First-principles data

a (100)-oriented BaGaAlTe4 surface in P4/nbm, tetragonal (12.6 Å film) was studied in LDA, where its computed Eg^dir equals 1.379 eV.
Zn substituting for Cu in CuAlSe2 in P42/m (1 in 8) was studied in LDA, where its total magnetic moment per cell equals 1 Bohr magnetons and its maximum local spin moment equals 0.465 Bohr magnetons.
Within GGA-PBEsol, the (11-20) surface of HfZr2SiC4 in P3m1 (5.2 Å film) (remark: doubtful: the gap is so narrow that the bands may be crossed or inverted) is found to have a computed Eg^dir of 0.140 eV.
The neutral point defect V_Cu (site 2 of 2) in Cu2In2SiS6 in Cc, monoclinic (44-atom cell) was studied in GGA-PBEsol (remark: doubtful), where its total magnetic moment per cell equals 0.240 Bohr magnetons and its maximum local spin moment equals 0.051 Bohr magnetons.